compound & space group & case & theory & remark & result \\
\hline
CaFe2SiP & I4mm & (100)-oriented surface, 3.9 Å thick film & hybrid DFT (HSE06) & doubtful & calculated energy gap 0.46 eV \\
HfTi3Sn2 & Amm2 & - & DFT (r2SCAN) & - & N(E) within ~0.4 eV of EF 0.761 states/eV per atom; excess enthalpy over a mechanical mixture of P63/mmc Ti2Sn and P63/mmc Hf2Sn 53.4 meV per atom \\
iridium copper oxide IrCuO4 & I4_1md & - & DFT (PBEsol) & - & N(E) within ~0.4 eV of EF 0.597 states/eV per atom; Hill-averaged shear modulus GH 64.31 GPa; isotropic Young's modulus in the Voigt–Reuss–Hill (VRH) scheme 175.2 GPa; elastic modulus C11 410.7 GPa; elastic modulus C12 63.63 GPa; elastic modulus C13 151.8 GPa \\
Ta3Mo5 intermetallic & I4mm & neutral V_Ta (next to 8 Mo and 6 Ta), supercell size: 32 atoms & hybrid DFT (HSE06) & - & N(E) within ~0.4 eV of EF 0.501 states/eV per atom \\
HfSn3S3Se5 & P3m1 & Cl substituting for S (site 3 of 3), 1 in 9 & PBE0 & - & calculated largest eigenvalue gap in the neighborhood of the Fermi level 0.664 eV; calculated HOMO-LUMO energy gap ΔEHL 0.000 eV \\
Ta5Ga3 & I4/mcm & - & HSE12s & - & calculated energy gap 0.00 eV \\
tantalum ruthenium silicide TaRuSi & P2_1/m & neutral Ru_Si (next to 3 Ru and 6 Ta), supercell size: 36 atoms & optPBE-vdW & - & N(E) within ~0.4 eV of EF 0.648 states/eV per atom \\
InSb3S6 & P2_1/m & - & PET-OMAD-S+D3(BJ) (machine-learned potential) & - & softest optical mode frequency at q = 0 (negative if unstable) 29.99 cm-1 \\
NiCuSn4 & P4/mmm & Al substituting for Sn, 1 in 16 & WC & doubtful: it includes the strain energy of another functional's geometry & substitution energy -0.28 eV \\
potassium monophosphide (KP) & P2_12_12_1 & (100)-oriented surface, 15.0 Å thick film & DFT (r2SCAN) & - & surface formation energy 0.45 J m⁻² \\
MgZn5S4Se2 & P3m1 & neutral Se-on-S antisite (site 1 of 4), 36-atom cell & DFT (r2SCAN) & - & average outward displacement of the defect's nearest neighbors 0.090 Å; largest displacement magnitude among host-lattice atoms 0.095 Å \\
ZrPd6Bi intermetallic & P4/mmm & - & HISS & - & N(E) within ~0.4 eV of EF 0.318 states/eV per atom \\
Ca3Pd2 intermetallic & R-3 & neutral B_i, supercell size: 30 atoms & r²SCAN+D3(BJ) & - & N(E) within ~0.4 eV of EF 0.429 states/eV per atom \\
BaSr4Ca intermetallic & P4/mmm & - & BEEF-vdW & - & calculated energy gap 0.00 eV \\
TaSn3S7Se & P3m1 & neutral Se-on-Sn antisite (site 3 of 3), 36-atom cell & r²SCAN+D3(BJ) & - & average outward displacement of the defect's nearest neighbors -0.027 Å; largest displacement magnitude among host-lattice atoms 0.031 Å \\
TiVSi4 & C2/m & neutral Si vacancy (next to 4 Si, 1 Ti and 3 V), 36-atom cell & r²SCAN+D3(BJ) & - & N(E) within ~0.4 eV of EF 0.333 states/eV per atom \\
potassium hexafluoroarsenate (KAsF6) & C2/m & - & HSE12 & - & calculated lowest direct band-gap energy E_dir 9.071 eV \\
nickel zinc antimonide Ni9ZnSb2 & P4/mmm & Sn_Zn, 1 in every 4 substituted & PET-OMat-S (machine-learned potential) & - & substitution energy -0.15 eV \\
iridium nickel indium carbide Ir2Ni4In2C & P4/mmm & neutral V_C, pure-element reservoirs, 36-atom supercell & MS-PBEl & doubtful: it includes the strain energy of another functional's geometry & energy of formation 0.31 eV \\
MgIn2CuAl3Ge2 & Amm2 & - & PET-OMat-S (machine-learned potential) & - & polycrystalline transverse sound velocity 1.939 km s⁻¹; θD from elastic constants 242.2 K \\
MnFe5 intermetallic & P6/mmm & - & hybrid DFT (HSE06) & - & N(E) within ~0.4 eV of EF 0.884 states/eV per atom; Hill-averaged shear modulus GH 176.4 GPa; isotropic Young's modulus in the Voigt–Reuss–Hill (VRH) scheme 449.6 GPa; elastic modulus C11 630.3 GPa; elastic modulus C12 242.4 GPa; elastic modulus C13 163.0 GPa \\
Cd4ZnSe2Te3 & Imm2 & (010) surface, 4.4 Å film & r²SCAN+SOC & doubtful: it includes the strain energy of another functional's geometry & surface formation energy 0.26 J m⁻² \\
La2Ir4CuP3 & P-4m2 & - & DFT (PBEsol) & - & N(E) within ~0.4 eV of EF 0.425 states/eV per atom \\
Pd6AuCu2Sn3 intermetallic & Pmmm & Ga_Cu, 25% Ga doping & hybrid DFT (HSE06) & - & N(E) within ~0.4 eV of EF 0.329 states/eV per atom \\